Simulation summary

Calculations on Hg2MgTe3 [Imm2] with HLE16 (remark: doubtful) yield an orientationally averaged electronic relative permittivity εr,∞ of 8.176 and an isotropically averaged refractive index n(λ → ∞) of 2.859. With PBEsol, we obtain for Al3Zn3AsP2S3 [Cm] an orientationally averaged electronic relative permittivity εr,∞ of 7.338 and an isotropically averaged refractive index n(λ → ∞) of 2.709. With r2SCAN, we obtain for Li6P2Te7Se [Pm] (remark: doubtful) an orientationally averaged electronic relative permittivity εr,∞ of 5.921 and an isotropically averaged refractive index n(λ → ∞) of 2.433. With SG4, we obtain for Al3Ga3P2As4 [Pmm2] (remark: doubtful) an orientationally averaged electronic relative permittivity εr,∞ of 10.81 and an isotropically averaged refractive index n(λ → ∞) of 3.288.